tetragonal TaNb2Ru [P4/mmm] was studied in r2SCAN meta-GGA, where its unscreened free-electron (Drude) plasma energy equals 5.81 eV, its minimum unscreened ħω_p over polarizations equals 5.61 eV, its lowest-energy plasmon equals 14.10 eV, its plasmonic quality factor −ε_1/ε_2 at 633 nm equals 0.20, its α_s (opaque sample) equals 31 % and its VLT (10 nm film) equals 11 %.
KAlP2O7 [P21/c] was studied in r2SCAN meta-GGA, where its elastic modulus c44 equals 37.0 GPa, its elastic modulus c55 equals 49.8 GPa, its elastic modulus c66 equals 67.9 GPa, its elastic modulus c15 equals -0.8 GPa, its elastic modulus c25 equals 7.3 GPa and its elastic modulus c35 equals -3.6 GPa.
rhombohedral LiCuSn2Cl6 [R3] was studied in r²SCAN+rVV10, where its electron eff. mass (ab plane) equals 1.0 m_e and its electron effective mass along [001] equals 0.48 m_e.
orthorhombic Zr2IrZn [Amm2] was studied in r2SCAN meta-GGA, where its average QTAIM atomic volume of Zr equals 14.7 Å^3, its average QTAIM atomic volume of Ir equals 25.9 Å^3 and its average QTAIM atomic volume of Zn equals 19.1 Å^3.
orthorhombic BaCaZnAs2 [Cmc21] was studied in HSE06 hybrid DFT, where its calculated VBM–CBM gap equals 1.05 eV.
hexagonal Ca2IrGa3 [P63/mmc] was studied in r2SCAN meta-GGA, where its volume per atom equals 18.9 Å³ per atom.
Within r2SCAN meta-GGA, monoclinic VMoSb4 [Cm] is found to have a heat of formation of -0.06 eV/atom.
tetragonal YW2Si2C [P4/mmm] was studied in r2SCAN meta-GGA, where its reflectivity for light of wavelength 450 nm equals 48 %, its reflectivity for light of wavelength 550 nm equals 55 %, its reflectivity for light of wavelength 633 nm equals 53 % and its reflectivity for light of wavelength 650 nm equals 52 %.
Within r²SCAN+rVV10 shifted to the HSE06 gap, monoclinic C12H15Cl2NO2S [Cc] is found to have a zero-frequency electronic refractive index of 1.70, an electronic contribution to the dielectric constant of 2.89, a refractive index at 589 nm of 1.73, a long-wavelength birefringence of 0.021, a birefringence (λ = 589 nm) of 0.026 and a ν_d of 30.
tetragonal HfZn12 [I4/mmm] was studied in r2SCAN meta-GGA, where its volume per atom equals 14.5 Å³ per atom.
Within r2SCAN meta-GGA, tetragonal CaCuZnSi2 [I-4m2] is found to have a Re(ε) at 633 nm of 4.7 and an imaginary part of the dielectric function at 633 nm of 15.
Within r2SCAN meta-GGA, tetragonal Pd6AlSn [P4/mmm] is found to have a ⟨q_Bader⟩(Pd) of -0.44 e, a ⟨q_Bader⟩(Al) of 1.74 e and a ⟨q_Bader⟩(Sn) of 0.87 e.
orthorhombic Pd3Ag2Ga [Cmmm] was studied in r2SCAN meta-GGA, where its ε″ (interband, 3 eV) equals 8.6 and its ε″ (interband, 5 eV) equals 5.2.
cubic Cr3RhN [Pm-3m] was studied in r2SCAN meta-GGA, where its ε″ (interband, 3 eV) equals 13 and its ε″ (interband, 5 eV) equals 8.1.
Within r²SCAN shifted to the HSE06 gap, tetragonal Nb2NiRuSn2 [I-42d] is found to have a calculated offset of the absorption onset above the band gap of 0.53 eV, a direct-transition absorption onset at α = 10 × 10⁴ cm⁻¹ of 1.59 eV, a direct optical absorption coefficient α at λ = 589 nm of 66 per μm and a maximum theoretical PV efficiency for a 0.5-micrometer-thick absorber (direct absorption only) of 12.1 %.
Within r2SCAN meta-GGA, hexagonal SrAl2Si2 [P63/mmc] is found to have an ε″ (interband, 0.5 eV) of 0.20, an ε″ (interband, 0.75 eV) of 0.45, an ε″ (interband, 1 eV) of 1.2, an ε″ (interband, 1.25 eV) of 8.0, an ε″ (interband, 1.5 eV) of 8.7 and an ε″ (interband, 2 eV) of 7.8.
Within r2SCAN meta-GGA, triclinic Zr6RuO [P-1] is found to have a Re(ε) at 633 nm of 3.5 and an imaginary part of the dielectric function at 633 nm of 25.
Within r²SCAN+U, triclinic Ag2Cu4F9 [P-1] is found to have a closest Cu–F contact distance of 1.87 Å and a closest Ag–F contact distance of 2.30 Å.
hexagonal MgCrN2 [P63/mmc] was studied in r2SCAN meta-GGA, where its electron effective mass for density of states calculations equals 2.9 m_e, its effective density of states in the conduction band at room temperature equals 1.3e+20 cm⁻³, its separation between the lowest conduction band and the next one of the same spin equals 0.00 eV, its hole mass equals 1.3 m_e, its effective hole mass for density of states calculations equals 1.5 m_e and its N_v at room temperature equals 4.6e+19 cm⁻³.
Co3Pd5 [P4/mmm] was studied in r2SCAN meta-GGA, where its intraband plasma frequency equals 6.28 eV, its Fermi-surface rms average of v_F equals 5.12 ×10⁵ m/s, its product of electrical resistivity ρ and carrier mean free path λ equals 8.20 ×10⁻¹⁶ Ω m², its lowest free-carrier plasma energy equals 5.54 eV, its largest intraband plasma frequency equals 6.62 eV and its figure of merit ρλ along the optimal transport axis equals 6.72 ×10⁻¹⁶ Ω m².
triclinic Zr3MoMn8 [P1] was studied in r2SCAN meta-GGA, where its number of electrons in occupied 4d states per Zr atom equals 3.2, its centroid of the occupied Zr 4d PDOS (E_F = 0) equals -1.81 eV, its number of electrons in occupied 4d states per Mo atom equals 5.5, its centroid of the occupied Mo 4d PDOS (E_F = 0) equals -1.60 eV, its number of electrons in occupied 3d states per Mn atom equals 5.6 and its centroid of the occupied Mn 3d PDOS (E_F = 0) equals -2.83 eV.
Within r2SCAN meta-GGA, ErCuAs2 [P4/nmm] is found to have a L* value of 72, a CIELAB a* of 4, a b* value of 7 and a metric chroma C*_ab of 8.
Within r2SCAN meta-GGA, tetragonal YBi2O4Br [P4/mmm] is found to have an electron eff. mass (ab plane) of 0.22 m_e and an electron effective mass along [001] of 0.48 m_e.
Within r²SCAN+U, triclinic Ca2NiTe4O10Cl2 [P-1] is found to have a magnitude of the Ni spin magnetic moment with spin-orbit coupling of 1.67 μ_B and a net spin moment with SOC of 2.00 μB per formula unit.
SrRh2Sn [P63/mmc] was studied in r2SCAN meta-GGA, where its intraband plasma frequency equals 3.76 eV, its Fermi-surface rms average of v_F equals 6.09 ×10⁵ m/s, its product of electrical resistivity ρ and carrier mean free path λ equals 21.5 ×10⁻¹⁶ Ω m², its lowest free-carrier plasma energy equals 3.00 eV, its largest intraband plasma frequency equals 4.08 eV and its figure of merit ρλ along the optimal transport axis equals 19.1 ×10⁻¹⁶ Ω m².
Within r2SCAN meta-GGA, KPb [I41/acd] is found to have a ⟨q_Bader⟩(K) of 0.73 e and a ⟨q_Bader⟩(Pb) of -0.73 e.
Sc3InO [Cmcm] was studied in r2SCAN meta-GGA, where its reflectivity for light of wavelength 450 nm equals 43 %, its reflectivity for light of wavelength 550 nm equals 46 %, its reflectivity for light of wavelength 633 nm equals 43 % and its reflectivity for light of wavelength 650 nm equals 43 %.
Within r²SCAN+rVV10, orthorhombic NiHfTe [Cmcm] is found to have a V_zz at the Ni nucleus of 9.93 ×10²¹ V/m², a η_Q(Ni) of 0.50, an abs(C_Q) for Ni of 38.9 MHz, a highest nuclear quadrupole resonance frequency of nickel of 20.2 MHz, a V_zz at the Hf nucleus of 12.8 ×10²¹ V/m² and a η_Q(Hf) of 0.90.
tetragonal Ca3ScIn12 [P4/mmm] was studied in r2SCAN meta-GGA, where its L* value equals 92, its CIELAB a* equals 0.00, its b* value equals 3 and its metric chroma C*_ab equals 3.
Within HSE06 hybrid DFT, PdSO4 [C2/c] is found to have a calculated lowest direct bandgap of 3.16 eV and a calculated fundamental gap including spin–orbit effects of 3.14 eV.
Within r²SCAN+U, rhombohedral NiScF6 [R-3] is found to have a volume per atom of 13.0 Å³ per atom.
Within HSE06 hybrid DFT, Rb2CeUS4 [P2/m] is found to have a calculated VBM–CBM gap of 0.78 eV.